Calculated properties

## clean InP(110) surface, reaction N (adatom) + P (top layer) → N (top layer) + P (adatom) (an adatom's exchange into the top layer), 1.47 nm² supercell
transition-state theory on HSE06-D3(BJ)//r2SCAN+rVV10 results
remark: not checked against measurements; its electronic state is in doubt
decadic logarithm of the kinetic constant in 1/s for an intermediate crossing the barrier at 400 °C: -4.5
decadic logarithm of the kinetic constant in 1/s for an intermediate crossing the barrier at 550 °C: -1.3
decadic logarithm of the kinetic constant in 1/s for an intermediate crossing the barrier at 700 °C: 0.9

## ligand redistribution ZrF₄(g) + SiH₂Cl₂(g) → ZrClF₃(g) + SiH₂ClF(g)
CCSD(T)//ωB97X-D3(BJ) results
remark: not checked against measurements; its basis overbinds saddles with such heavy atoms, so the barrier is probably too low
activation enthalpy ΔH‡ at 298 K for the singlet pathway from isolated reactants: 30.3 kJ mol⁻¹

## HF + GeH(OH)(GeH₃)₂ → H₂ + GeF(OH)(GeH₃)₂ (in water), 1 mol dm⁻³ in pure water, undissociated forms, no explicit solvent
PBE0-D3(BJ)/SMD//B3LYP-D4 results
remark: checked against only a few measurements; the continuum hydrates HF too weakly
free-energy change ΔG from reactants to products at 25 °C: -42.6 kJ mol⁻¹

## amorphous In-Ga-Zn oxide (In:Ga:Zn = 2:2:1), O atom (bonded to 2 In and 1 Ga; 3.55 Å from the defect) at interstitial H (charge -1; as a hydroxyl; nearest metals In at 2.6 Å, In at 2.8 Å, In at 2.9 Å, Ga at 3.0 Å and In at 3.1 Å)
HSE06 on r2SCAN geometries results
remark: such values missed their lab check; a learned potential made the glass; the structure isn't a minimum in HSE06; metals trap two of the electrons, and in HSE06 such forms are almost never as stable as charge +1; includes a lasting rearrangement of the glass
¹⁷O quadrupole coupling C_Q (eQV_zz/h): 6.42 MHz

## mono-F-terminated Si(111), one F per top-layer Si, etch step (*Si)SiF3 + HF(g) → *SiH + SiF4(g) (HF breaking the last Si-Si back bond; once the site has reacted with 2 F2), 1.15 nm² supercell
ωB97M-V//r2SCAN+rVV10 results
remark: not checked against measurements; an adsorbed atom starts beneath the surface
E_ads before reaction (negative = bound): -0.27 eV
energy of reaction between the separated reactants and the separated products: -1.94 eV
energy of the adsorbed products relative to the separated reactants, before desorption: -2.26 eV
product desorption energy: 0.32 eV

## tetragonal (P42/nmc) HfO2 with Ce on 6.25% of the cation sites, clamped to the polar phase's (111) plane at +2% biaxial strain, in its own lowest orientation, one quasi-random Hf30Ce2O64 cell
r²SCAN results
remark: not checked against measurements; the tetragonal cell is distorted, and is tetragonal only on average
ε_∞ (mean): 4.85

## the reaction Mo(CH3C(CH2)(CH3)N)((CH3)3CN)* → Mo((CH3)3CN)* + CH3C(CH2)(CH3)N* on Mo(110)
rev-vdW-DF2 results
remark: the saddle has no imaginary mode on a rigid slab; the barrier may be too low, as DFT didn't follow the whole path
Mo-N bond length in the transition state (breaking bond): 3.19 Å
net QTAIM charge on the adsorbate in the transition state: -2.00 e
ZPE(TS) − ZPE(reactant state): -0.05 eV

## HfO2 in Pca21, interstitial C, with the pure elements as reservoirs
rev-vdW-DF2 with HSE06 band edges results
remark: a lower state may be missing; not checked against measurements
E_form (E_F at midgap): 5.77 eV
most stable charge state with the Fermi level at midgap: 2 e